Calculated properties

With PBE, we obtain for CsH2SbO4 (P2_1) (under biaxial strain of -2.25% in the (001) plane) (remark: doubtful) a m_h* (harmonic average over directions) of 8.402 m0. With PBE, we obtain for lutetium scandium oxide (LuScO3) (P2/m) a m_h* (harmonic average over directions) of 0.819 m0. Calculations on LiLa2TaO6 (P21/c) (+2% biaxial strain in the (001) plane, other dimensions held) with PBEsol (remark: doubtful) yield a m_h* (harmonic average over directions) of 2.157 m0. Calculations on Al4Te2SeS (Pm) (under biaxial strain of +1% in the (100) plane) with LDA yield a m_h* (harmonic average over directions) of 1.657 m0. With PBEsol, we obtain for zirconium titanium oxide (ZrTi3O8) (P2/m) a m_h* (harmonic average over directions) of 2.148 m0. Calculations on tin carbide (SnC) (P6_3mc) with GLLB-SC yield a m_h* (harmonic average over directions) of 0.223 m0. With GFN1-xTB (tight binding), we obtain for GeSi5 (P3m1) (under biaxial strain of +1% in the (0001) plane) a m_h* (harmonic average over directions) of 0.351 m0, a strain energy of 2.429 meV per atom and an average in-plane normal stress (+ tensile, − compressive) of 1.705 GPa. With PBEsol+D3(BJ), we obtain for mercury zinc telluride (HgZn5Te6) (Pm) a m_h* (harmonic average over directions) of 0.145 m0. Calculations on beryllium bismuth iodide (Be2BiI) (P3m1) with r²SCAN+D3(BJ) (remark: doubtful: the gap is so narrow that the bands may be inverted) yield a m_h* (harmonic average over directions) of 0.268 m0. With r2SCAN, we obtain for hafnium titanium oxide (HfTiO4) (Pmn2_1) (under an applied pressure of 5 GPa) a m_h* (harmonic average over directions) of 1.954 m0. Calculations on cubic BaTiO3 with r2SCAN yield a m_h* (harmonic average over directions) of 1.151 m0. With PBE, we obtain for magnesium cadmium zinc sulfide (Mg2CdZnS4) (P4mm) a m_h* (harmonic average over directions) of 0.500 m0. Calculations on lanthanum tantalum oxide (LaTaO4) (P2/c) (in the unit cell of YTaO4) with PBE (remark: doubtful) yield a m_h* (harmonic average over directions) of 2.148 m0. Calculations on indium gallium nitride (InGa2N3) (P3m1) with SCAN yield a m_h* (harmonic average over directions) of 0.279 m0. With r²SCAN+D3(BJ), we obtain for Ga2SbBr (Cm) a m_h* (harmonic average over directions) of 0.519 m0. Calculations on Li4CaB2O6 (Pnnm) (under biaxial strain of +1.5% in the (100) plane) with PBE (remark: doubtful) yield a m_h* (harmonic average over directions) of 4.746 m0. Calculations on NaSr2O6Cl (Fm-3m) with PBEsol (remark: doubtful) yield a m_h* (harmonic average over directions) of 1.469 m0. With r²SCAN+rVV10, we obtain for zirconium chloride (ZrCl4) (P2/c) (-3% [100] uniaxial strain, lateral dimensions fixed) (remark: doubtful) a m_h* (harmonic average over directions) of 1.707 m0. Calculations on potassium lithium tantalum selenide (KLiTa2Se6) (R3) with PBEsol (remark: doubtful: the gap is so narrow that the bands may be inverted) yield a m_h* (harmonic average over directions) of 0.679 m0. With r2SCAN, we obtain for barium strontium zirconium oxide (BaSrZr2O6) (P4/mmm) (+5.4% shear deformation between [100] and [001]) a m_h* (harmonic average over directions) of 1.361 m0, a strain energy of 11.18 meV per atom and a shear component of the stress tensor of 4.549 GPa. Calculations on strontium lead titanium oxide (SrPbTi2O6) (Cmcm) with PBEsol+U yield a m_h* (harmonic average over directions) of 0.570 m0. Calculations on WMoSTe3 (P3m1) (-1% strain applied along the [11-20] axis) with rev-vdW-DF2 yield a m_h* (harmonic average over directions) of 1.194 m0, a strain energy of 1.160 meV per atom and a uniaxial stress (tension positive) of -1.526 GPa. With PBE, we obtain for barium hafnium tin oxide (Ba3HfSn2O9) (P4/mmm) (in the unit cell of Ba3HfTi2O9) a m_h* (harmonic average over directions) of 1.528 m0. With LDA, we obtain for TiZrSi2O8 (I-4m2) (in the unit cell of HfZrSi2O8) a m_h* (harmonic average over directions) of 2.200 m0. With AM05, we obtain for GeSi2N4 (R3m) a m_h* (harmonic average over directions) of 0.862 m0. Calculations on GeTi3O8 (P312) (-4.5% [0001] uniaxial strain, lateral dimensions fixed) with LDA (remark: doubtful) yield a m_h* (harmonic average over directions) of 2.411 m0. Calculations on scandium indium nitride (ScInN2) (P4/mmm) with WC (remark: doubtful) yield a m_h* (harmonic average over directions) of 0.525 m0. Calculations on Cd10SSe9 (Cm) (+1.5% shear deformation between [010] and [100]) with optB88-vdW yield a m_h* (harmonic average over directions) of 0.173 m0. With PBEsol, we obtain for SiO2 (P1) (remark: doubtful) a m_h* (harmonic average over directions) of 4.667 m0. Calculations on Ge3Si3N8 (R3) (-1% biaxial strain in the (0001) plane) with PBE (remark: doubtful) yield a m_h* (harmonic average over directions) of 1.355 m0 and a strain energy of 3.401 meV per atom. With PBE+D3, we obtain for Ga4Al4P7As (P3m1) (-0.5% strain applied along the [0001] axis) a m_h* (harmonic average over directions) of 0.289 m0. With TPSS, we obtain for potassium zinc phosphide (K4ZnP2) (C222_1) (under biaxial strain of +1.5% in the (001) plane) (remark: doubtful) a m_h* (harmonic average over directions) of 1.481 m0.